Simulation summary

Within PBE0@PBE, GeN₄Si₂ in P2₁/m is found to have a calculated smallest direct gap of 5.899 eV.